DFT results

At the HSE06 level, Na2InBS4 (I-4) shows a computed band gap of 3.69 eV.